Computed values

PBEsol+D4 predicts that trigonal Te [P3_121, trigonal] has a lowest zone-center optical phonon frequency (negative if imaginary) of 80.21 1/cm.
PET-MAD-S 1.6 (machine-learned potential) gives Au4N3Br3 [C2] a lowest zone-center optical phonon frequency (negative if imaginary) of -128.7 1/cm.
PBE gives wurtzite HgS [P63mc] a lowest zone-center optical phonon frequency (negative if imaginary) of 25.44 1/cm.
PBE predicts that HfZr2CN2 [P3m1] has a lowest zone-center optical phonon frequency (negative if imaginary) of 119.2 1/cm.
GFN1-xTB (tight binding) predicts that Mo6PbSe4S4 [P-1] has a lowest zone-center optical phonon frequency (negative if imaginary) of 65.20 1/cm.
SevenNet-l3i5 (machine-learned potential) predicts that CoNi4Si10 [I4/mmm, tetragonal] has a lowest zone-center optical phonon frequency (negative if imaginary) of 62.45 1/cm.
PBEsol gives HfSnO4 [P-4m2, tetragonal] (remark: doubtful) a lowest zone-center optical phonon frequency (negative if imaginary) of 37.41 1/cm.
PBEsol gives SnGe2C3 [Imm2, orthorhombic] a lowest zone-center optical phonon frequency (negative if imaginary) of 149.9 1/cm, a ⟨ε∞⟩ of 8.695 and a polarization-averaged long-wavelength refractive index of 2.949.
SevenNet-l3i5 (machine-learned potential) gives Pb4PtO6 [R-3c] a lowest zone-center optical phonon frequency (negative if imaginary) of -70.55 1/cm.
PBE predicts that ordered InAs0.5Sb0.5 [P3m1, trigonal] (+1% (0001) biaxial strain) has a lowest zone-center optical phonon frequency (negative if imaginary) of 33.85 1/cm.
PET-OMat-S (machine-learned potential) gives ordered MgS0.25Te0.75 [P-4m2, tetragonal] (+0.75% (001) biaxial strain) a lowest zone-center optical phonon frequency (negative if imaginary) of 44.66 1/cm.
PET-MAD-S 1.6 (machine-learned potential) predicts that YPt2InP [P4/nmm, tetragonal] has a lowest zone-center optical phonon frequency (negative if imaginary) of -37.20 1/cm.
PBEsol gives LuScInN3 [Imm2, orthorhombic] a lowest zone-center optical phonon frequency (negative if imaginary) of 107.5 1/cm, a ⟨ε∞⟩ of 9.600 and a polarization-averaged long-wavelength refractive index of 3.098.
PBEsol predicts that IrSi [P2_13, cubic] (under uniaxial strain of +0.5% in the [001] direction) has a lowest zone-center optical phonon frequency (negative if imaginary) of 115.0 1/cm.
PET-OMAD-S (machine-learned potential) gives Al6P2AsSb3 [Pmm2, orthorhombic] a lowest zone-center optical phonon frequency (negative if imaginary) of 49.77 1/cm.
SevenNet-l3i5 (machine-learned potential) predicts that Zr6CP5 [C2/m] has a lowest zone-center optical phonon frequency (negative if imaginary) of 80.01 1/cm.